DFT results

1. TaScBa2O6 [Amm2], Cl substitutional on O (next to 2 Ta), on 1 of 18 sublattice sites: WC (remark: doubtful) total magnetization of the cell 0.111 Bohr magnetons, max. atomic spin moment m_s 0.027 Bohr magnetons
2. Nb2KRbO6 [Amm2], N substitutional on O (site 4 of 4), 16.7% N substitution: PBEsol (remark: doubtful: the moment doesn't fit the electron count, so bands are partly filled on this k-mesh) total magnetization of the cell 0.750 Bohr magnetons, max. atomic spin moment m_s 0.433 Bohr magnetons
3. CoCO3 [R-3c], Cu substitutional on Co, on 1 of 8 sublattice sites: PW91 (remark: doubtful: the moment doesn't fit the electron count, so bands are partly filled on this k-mesh) total magnetization of the cell 3.855 Bohr magnetons, max. atomic spin moment m_s 2.571 Bohr magnetons
4. Al3InAs4 [Amm2], neutral In on the As site (next to 4 Al), calculated in a cell of 32 atoms: PBE (remark: doubtful: the moment doesn't fit the electron count, so bands are partly filled on this k-mesh) total magnetization of the cell 0.518 Bohr magnetons, max. atomic spin moment m_s 0.043 Bohr magnetons
5. 2H-SiC [P6_3mc], neutral C-site vacancy, calculated in a cell of 48 atoms: PBEsol total magnetization of the cell 2 Bohr magnetons, max. atomic spin moment m_s 0.097 Bohr magnetons
6. rutile NiF2 [P42/mnm], Se substituting for F, under -0.8% of biaxial strain in the (001) plane, 1 in 16: r²SCAN+rVV10 total magnetization of the cell 1 Bohr magnetons, max. atomic spin moment m_s 1.702 Bohr magnetons
7. ZnCdMg6O8 [P2/m], neutral Mg-site vacancy (site 4 of 4), calculated in a cell of 32 atoms: r2SCAN total magnetization of the cell 2.001 Bohr magnetons, max. atomic spin moment m_s 0.224 Bohr magnetons
8. MoWS4 [P-6m2], Cl substitutional on S (next to 3 W), on 1 of 16 sublattice sites: PBE (remark: doubtful) total magnetization of the cell 0.133 Bohr magnetons, max. atomic spin moment m_s 0.037 Bohr magnetons